Calculated properties

Q: What does HSE06 give for Mg-site Zr (Zr_Mg) in magnesium monoxide (MgO) (space group Fm-3m) (charge state +2)?
A: The zirconium–oxygen distance for the 6 closest oxygen neighbors is 2.08 angstrom and the Zr–O bond-stretching stiffness for each of the 6 O atoms closest to Zr is 6.8 eV/Å².

Q: What does r2SCAN give for Ga-site Zr (Zr_Ga) in IGZO (ZnInGaO4) (space group R3m) (ordered host, defect in charge state +1)?
A: The zirconium–oxygen distance for the 3 closest oxygen neighbors is 2.00 angstrom, the Zr–O bond-stretching stiffness for each of the 3 O atoms closest to Zr is 13.9 eV/Å², the distance from Zr to each of its 4th through 5th closest O neighbors is 2.07 angstrom and the Zr–O stretching force constant for the 4th to 5th nearest O atoms is 7.5 eV/Å².